We ran r²SCAN+U on TiIrF<sub>5</sub> (Cmmm) and found that its ΔH<sub>f</sub> is -2.75 eV per atom.

We ran r²SCAN+rVV10 on Hf<sub>2</sub>SnO<sub>5</sub> (P2<sub>1</sub>/c) and found that its ΔH<sub>f</sub> is -3.24 eV per atom.

We ran r²SCAN+rVV10 on HgBe4Se5 (P3) and found that its ΔH<sub>f</sub> is -0.75 eV per atom.

When MnGeO<sub>2</sub>(BO<sub>3</sub>) (P-1) is calculated with r²SCAN+U, the ΔH<sub>f</sub> is -2.16 eV per atom.

When ZnGaAlAs<sub>2</sub>S (P3m1) is calculated with r2SCAN meta-GGA, the ΔH<sub>f</sub> is -0.66 eV per atom.

When Hf<sub>2</sub>MoO<sub>7</sub> (P-1) is calculated with r²SCAN+rVV10, the ΔH<sub>f</sub> is -3.08 eV per atom.

We ran r²SCAN+rVV10 on MgSO<sub>3</sub>·5H<sub>2</sub>O (P1) and found that its ΔH<sub>f</sub> is -1.31 eV per atom.

When CuAt (F-43m) is calculated with r2SCAN meta-GGA, the ΔH<sub>f</sub> is 0.01 eV per atom.

We ran r2SCAN meta-GGA on CaGaSb2 (R-3m) and found that its ΔH<sub>f</sub> is -0.34 eV per atom.

We ran r2SCAN meta-GGA on SrAgAuGe (Pmmn) and found that its ΔH<sub>f</sub> is -0.54 eV per atom.

We ran r2SCAN meta-GGA on Na<sub>2</sub>MnSc<sub>2</sub>O<sub>5</sub> (P3m1) and found that its ΔH<sub>f</sub> is -2.87 eV per atom.

When Sc<sub>2</sub>WN<sub>4</sub> (Fddd) is calculated with r2SCAN meta-GGA, the ΔH<sub>f</sub> is -1.33 eV per atom.

We ran HSE06 hybrid DFT on ScOsO<sub>4</sub> (I-4m2) and found that its ΔH<sub>f</sub> is -2.04 eV per atom.

We ran r²SCAN+U+rVV10 on Co2Sb2O5 (Pnnm) and found that its ΔH<sub>f</sub> is -1.30 eV per atom.

When Mn2GeO4 (I-42d) is calculated with HSE06 hybrid DFT, the ΔH<sub>f</sub> is -1.89 eV per atom.

We ran r2SCAN meta-GGA on MnTc<sub>3</sub>O<sub>8</sub> (C2/m) and found that its ΔH<sub>f</sub> is -1.76 eV per atom.

When CaAg2WS4 (Imm2) is calculated with r2SCAN meta-GGA, the ΔH<sub>f</sub> is -0.77 eV per atom.

We ran r2SCAN meta-GGA on Mg<sub>2</sub>ZrO<sub>4</sub> (P4<sub>1</sub>22) and found that its ΔH<sub>f</sub> is -3.24 eV per atom.

We ran r2SCAN meta-GGA on Sc<sub>3</sub>PtC<sub>4</sub> (Immm) and found that its ΔH<sub>f</sub> is -0.58 eV per atom.

We ran r²SCAN+rVV10 on GaO (Pbca) and found that its ΔH<sub>f</sub> is -1.80 eV per atom.

When Ti3WN6 (Fdd2) is calculated with r2SCAN meta-GGA, the ΔH<sub>f</sub> is -1.14 eV per atom.

When Mn<sub>2</sub>FeAl<sub>8</sub> (Cmcm) is calculated with r2SCAN meta-GGA, the ΔH<sub>f</sub> is -0.19 eV per atom.

When HfAl3Si (Pmmn) is calculated with r2SCAN meta-GGA, the ΔH<sub>f</sub> is -0.33 eV per atom.

When α-MnMoO4 (C2/m) is calculated with r2SCAN meta-GGA, the ΔH<sub>f</sub> is -2.14 eV per atom. In the lab, it shows a formation enthalpy of -284.8 kcal/mol (298 K, solution calorimetry).